Calculated properties

HSE06 (relaxed in HSE06) predicts that an O vacancy in amorphous In-Ga oxide (In:Ga = 1:1) (30 sampled sites that can trap electrons, Fermi level at the conduction band minimum) (remark: a learned potential made the glass; not checked against measurements) has a fraction of sites for which q = 0 is the stable charge state of 20 %.